## Al$_{2}$CO in #33, (100) surface plane
DFT-r2SCAN results
remark: on (100), with the saddle 1.48 eV below the gas
E$_{a}$(NH$_{3}$(g) dissociative adsorption, r2SCAN): 0.00 eV